Simulation summary

DFT-r2SCAN run on Sr2CaUO6 in P21/c, (11-1) surface finished: surface energy = 1.06 J/m²
r2SCAN+rVV10 run on CoSn in P6/mmm finished: formation energy = 0.03 eV per atom [lab value: formation enthalpy = -30.1 kJ/mol (298 K)]
DFT-r2SCAN run on Mo3N2 in R-3m finished: computed band gap = 0.00 eV
DFT-r2SCAN run on CoAl2 in Fd-3m, interstitial Be finished: binding energy of one added Be atom = -0.98 eV, volume that one added Be atom takes up = 15.0 Å³, change of the cell's net moment with one Be atom added = 0.00 μB